Compound & Symmetry & System & Method & Result \\
\hline
CsRbSn2O3 & C2 & - & rev-vdW-DF2 & calculated smallest valence-to-conduction band gap at the same k-point 1.467 eV \\
CuAl2-type In2Ag & - & -3% biaxial strain in the (001) plane & TASK & D(E) averaged from about 0.2 eV below to about 0.2 eV above E_F 0.339 states/eV per atom \\